Formula & Space group & System & Method & Result \\
\hline
Ca3LaMn2Ge2O12 & No. 2 & - & r2SCAN & V/N 10.8 A^3/atom \\
Fe11O16 & No. 8 & - & r²SCAN+U & B_0 155 GPa \\
TiCrRuSi & F-43m & - & r2SCAN & B_0 213 GPa \\
PbFe2O4 & No. 1 & start: r²SCAN & spin-polarised G₀W₀@r²SCAN & E(lowest empty d) − E_CBM (G0W0, r2SCAN starting point) 0.00 eV \\